We ran PET-OMAD-S (machine-learned potential) on orthorhombic GaAl5AsP5 (Pmm2, orthorhombic) and found that its formation energy is -0.51 eV/atom.
We ran PBEsol on the (11-20) surface of rhombohedral lanthanum yttrium antimonide (LaYSb2) (R-3m, rhombohedral) (9.0 Å slab) (remark: doubtful) and found that its density of states within about 0.2 eV of the Fermi level is 0.253 states/eV per atom.
When a neutral O vacancy (next to 2 Ti and 1 Zr) in ZrTiO4 (Pmc21) (24-atom cell, from the pure elements) is calculated with MACE-MPA-0 (machine-learned potential) (remark: doubtful), the formation energy is 5.00 eV.
We ran PBEsol on a (010) film of intermetallic NbMn (parent-cubic {110} orientation, thickness of about 11 Å, with replacement of the outermost manganese by chromium) and found that its density of states within about 0.2 eV of the Fermi level is 1.091 states/eV per atom, its spin polarisation near the Fermi level is 13.29 % and its largest spin moment on one atom is 1.458 μB.
We ran PBE on a (001) film of cobalt phosphide (CoP) (roughly 11 Å in thickness, outermost P sites occupied by B) and found that its density of states within about 0.2 eV of the Fermi level is 0.524 states/eV per atom.
We ran r2SCAN+D3(BJ) on a sheet of tetradymite (Bi2Te2S) (R-3m, rhombohedral) (2 layers thick) and found that its electron effective mass is 0.10 m_e.
When a Ta atom occupying a Th lattice site (TaTh) in cubic intermetallic ThIr2 (Fd-3m, cubic) (1 in every 8 substituted) is calculated with PBEsol, the density of states within about 0.4 eV of the Fermi level is 0.879 states/eV per atom.
We ran optB86b-vdW on a (100) film of LaCuAl3 (about 8 Å thick, with Ni for the outermost Cu) and found that its density of states within about 0.2 eV of the Fermi level is 0.693 states/eV per atom.
We ran PET-MAD-S 1.6 (machine-learned potential) on Ta3V2C5 (Immm) and found that its formation energy is -0.67 eV/atom.
When a neutral Si-on-Ge antisite defect (SiGe) in rhombohedral ordered Si0.5Ge0.25Sn0.25 (R3m, rhombohedral) (28-atom supercell) is calculated with PBEsol, the mean outward shift of the defect site's first shell of neighbours is -0.045 Å and the largest shift of a host atom is 0.047 Å.
When the (100) surface of tetragonal CaCO (I4mm, tetragonal) (7.2 Å slab) is calculated with PBE+D3, the density of states within about 0.2 eV of the Fermi level is 0.401 states/eV per atom.
When the (010) surface of cotunnite-type CaF2 (3.6 Å slab) is calculated with PBEsol, the electron affinity is 1.57 eV.